DFT results

crystal	system	theory	remark	result
the bcc Ta(110) / fcc Cu(111) junction	listed from the bottom up, matched at 10:14 surface cells, strained by up to 1.6%, each crystal's close-packed rows turned from the last one's by 9°	r²SCAN	an idealized interface	bottom Ta net Bader charge per unit interface area 3.9 e/nm²; Bader charge transfer per unit area, top Cu (positive when this Cu donates electrons) -3.9 e/nm²
F + Hf system (two neutral atoms in free space)	state: lowest found, energy reference: free atoms	scalar-relativistic CCSD(T)	not checked against measurements; lacks spin-orbit coupling, which matters here	E_int at R = 1.4 Å 0.307 eV; E_int at R = 1.5 Å -3.325 eV; E_int at R = 1.6 Å -5.403 eV